Task: estimate the HSE06 hybrid DFT result for a vacancy on the oxygen sublattice complexed with an yttrium-on-lanthanum substitution in hexagonal La2O3 (charge +1, spin 1/2, on the O site with 6 La at a mean 2.73 Å, about Cs symmetry, nucleus: La with 6 O at 2.30 to 2.72 Å, with the most spin, mean of 2 alike) (remark: the isotropic part lacks core polarization).
Answer: ¹³⁹La isotropic hyperfine coupling constant 128 MHz and b(¹³⁹La) (A∥ = a_iso + 2b) 22.2 MHz